epsilon-dititanium nitride, monocrystalline, zero surface specularity, mean over crystallographic orientations by PBEsol + a Boltzmann size-effect model (remark: not checked against measurements; its bulk resistivity comes from a calculation that missed its lab check) → resistivity at 295 K for a film thickness of 5 nm 40.1 micro-ohm cm, resistivity at 295 K for a film thickness of 10 nm 32.2 micro-ohm cm, resistivity at 295 K for a film thickness of 20 nm 28.2 micro-ohm cm, resistivity at 295 K for a film thickness of 50 nm 26.0 micro-ohm cm
Ni5Al3 (Cmmm), (100) top surface, current along [001], single crystal with fully diffuse surfaces, with the a axis shorter than b by r2SCAN + a Boltzmann size-effect model (remark: not checked against measurements; its bulk resistivity comes from a calculation that missed its lab check) → resistivity at 295 K for a film thickness of 5 nm 22.2 micro-ohm cm, resistivity at 295 K for a film thickness of 10 nm 17.0 micro-ohm cm, resistivity at 295 K for a film thickness of 20 nm 14.0 micro-ohm cm
CrB-type ZrAl (Cmcm), averaged over orientations, single crystal with fully diffuse surfaces by RPBE + a Boltzmann size-effect model (remark: not checked against measurements; its bulk resistivity comes from a calculation that missed its lab check) → resistivity at 295 K for a film thickness of 5 nm 61.5 micro-ohm cm, resistivity at 295 K for a film thickness of 10 nm 52.0 micro-ohm cm, resistivity at 295 K for a film thickness of 20 nm 47.4 micro-ohm cm, resistivity at 295 K for a film thickness of 50 nm 44.8 micro-ohm cm
Mg₂Ni₃Si Laves phase, single-crystalline, (101̄1) top surface, in-plane current with I ⟂ [011̄1̄], specularity parameter p = 0 at all surfaces by r2SCAN + a Boltzmann size-effect model (remark: not checked against measurements; its bulk resistivity comes from a calculation that missed its lab check) → resistivity at 295 K for a film thickness of 5 nm 31.0 micro-ohm cm, resistivity at 295 K for a film thickness of 10 nm 25.6 micro-ohm cm, resistivity at 295 K for a film thickness of 20 nm 22.5 micro-ohm cm
WRh₃ (No. 194), (0001) surface orientation, [112̄0] transport direction, no grain boundaries, purely diffuse surface scattering by r2SCAN + a Boltzmann size-effect model (remark: not checked against measurements; its bulk resistivity comes from a calculation that missed its lab check) → resistivity at 295 K for a film thickness of 5 nm 32.1 micro-ohm cm, resistivity at 295 K for a film thickness of 10 nm 27.7 micro-ohm cm, resistivity at 295 K for a film thickness of 20 nm 25.3 micro-ohm cm
elemental gallium (No. 63), (011) surface orientation, [100] transport direction, no grain boundaries, purely diffuse surface scattering by r2SCAN + a Boltzmann size-effect model (remark: the lattice has imaginary phonons at 295 K in one or more functionals) → resistivity at 295 K for a film thickness of 5 nm 18.8 micro-ohm cm, resistivity at 295 K for a film thickness of 10 nm 15.7 micro-ohm cm, resistivity at 295 K for a film thickness of 20 nm 14.0 micro-ohm cm
Cu3Sn (P63/mmc), (10-11) top surface, current along [-12-10], single crystal with fully diffuse surfaces by r2SCAN + a Boltzmann size-effect model (remark: not checked against measurements; its bulk resistivity comes from a calculation that missed its lab check) → resistivity at 295 K for a film thickness of 5 nm 16.0 micro-ohm cm, resistivity at 295 K for a film thickness of 10 nm 12.0 micro-ohm cm, resistivity at 295 K for a film thickness of 20 nm 9.83 micro-ohm cm
YCo2B2 (I4/mmm), (101) top surface, current along [010], single crystal with fully diffuse surfaces by r2SCAN + a Boltzmann size-effect model (remark: not checked against measurements; its bulk resistivity comes from a calculation that missed its lab check) → resistivity at 295 K for a film thickness of 5 nm 29.2 micro-ohm cm, resistivity at 295 K for a film thickness of 10 nm 21.9 micro-ohm cm, resistivity at 295 K for a film thickness of 20 nm 18.1 micro-ohm cm
Pd₂In₃ (No. 164), (0001) surface orientation, [112̄0] transport direction, no grain boundaries, purely diffuse surface scattering by r2SCAN + a Boltzmann size-effect model (remark: not checked against measurements; its bulk resistivity comes from a calculation that missed its lab check) → resistivity at 295 K for a film thickness of 5 nm 17.4 micro-ohm cm, resistivity at 295 K for a film thickness of 10 nm 12.6 micro-ohm cm, resistivity at 295 K for a film thickness of 20 nm 10.0 micro-ohm cm
ScRu₂ (No. 194), single-crystalline, (101̄1) top surface, in-plane current with I ⟂ [1̄21̄0], specularity parameter p = 0 at all surfaces by r2SCAN + a Boltzmann size-effect model (remark: not checked against measurements; its bulk resistivity comes from a calculation that missed its lab check) → resistivity at 295 K for a film thickness of 5 nm 60.2 micro-ohm cm, resistivity at 295 K for a film thickness of 10 nm 55.3 micro-ohm cm, resistivity at 295 K for a film thickness of 20 nm 53.1 micro-ohm cm
LiCu₂Si (No. 225), (110) surface orientation, [11̄0] transport direction, no grain boundaries, purely diffuse surface scattering by r2SCAN + a Boltzmann size-effect model (remark: not checked against measurements; its bulk resistivity comes from a calculation that missed its lab check) → resistivity at 295 K for a film thickness of 5 nm 11.8 micro-ohm cm, resistivity at 295 K for a film thickness of 10 nm 8.80 micro-ohm cm, resistivity at 295 K for a film thickness of 20 nm 7.06 micro-ohm cm
Li2PdGa (F-43m), averaged over orientations, single crystal with fully diffuse surfaces by r2SCAN + a Boltzmann size-effect model (remark: not checked against measurements; its bulk resistivity comes from a calculation that missed its lab check) → resistivity at 295 K for a film thickness of 5 nm 16.4 micro-ohm cm, resistivity at 295 K for a film thickness of 10 nm 12.6 micro-ohm cm, resistivity at 295 K for a film thickness of 20 nm 10.5 micro-ohm cm, resistivity at 295 K for a film thickness of 50 nm 9.36 micro-ohm cm
theta-CuGa₂, (001) surface orientation, [100] transport direction, no grain boundaries, purely diffuse surface scattering by r2SCAN + a Boltzmann size-effect model (remark: not checked against measurements; its bulk resistivity comes from a calculation that missed its lab check) → resistivity at 295 K for a film thickness of 5 nm 12.1 micro-ohm cm, resistivity at 295 K for a film thickness of 10 nm 9.35 micro-ohm cm, resistivity at 295 K for a film thickness of 20 nm 7.84 micro-ohm cm
hexagonal magnesium diboride, monocrystalline, zero surface specularity, mean over crystallographic orientations by r2SCAN + a Boltzmann size-effect model (remark: not checked against measurements; its bulk resistivity comes from a calculation that missed its lab check) → resistivity at 295 K for a film thickness of 5 nm 15.3 micro-ohm cm, resistivity at 295 K for a film thickness of 10 nm 11.1 micro-ohm cm, resistivity at 295 K for a film thickness of 20 nm 8.72 micro-ohm cm, resistivity at 295 K for a film thickness of 50 nm 7.19 micro-ohm cm
CaCu5-type YCu₅ (No. 191), monocrystalline, zero surface specularity, mean over crystallographic orientations by r2SCAN + a Boltzmann size-effect model (remark: not checked against measurements; its bulk resistivity comes from a calculation that missed its lab check) → resistivity at 295 K for a film thickness of 5 nm 20.6 micro-ohm cm, resistivity at 295 K for a film thickness of 10 nm 15.3 micro-ohm cm, resistivity at 295 K for a film thickness of 20 nm 12.4 micro-ohm cm, resistivity at 295 K for a film thickness of 50 nm 10.7 micro-ohm cm
Cu3Au-type HfRh₃, (001) surface orientation, [100] transport direction, no grain boundaries, purely diffuse surface scattering by r2SCAN + a Boltzmann size-effect model (remark: not checked against measurements; its bulk resistivity comes from a calculation that missed its lab check) → resistivity at 295 K for a film thickness of 5 nm 17.7 micro-ohm cm, resistivity at 295 K for a film thickness of 10 nm 14.5 micro-ohm cm, resistivity at 295 K for a film thickness of 20 nm 12.8 micro-ohm cm